At the DFT (LDA) level, tetragonal TiHfCN (P4/mmm) (ε_biax = +1.5% in the (001) plane) shows a N(E) within ~0.2 eV of EF of 0.285 states/eV per atom, an average electron speed at the Fermi level of 6.794 10⁵ m/s, a strain energy per atom of 10.23 meV per atom and a mean in-plane normal stress in the tension-positive convention of 10.13 GPa.

At the DFT (PBEsol) level, rhombohedral NiCu4 (R-3m) shows a N(E) within ~0.2 eV of EF of 0.471 states/eV per atom.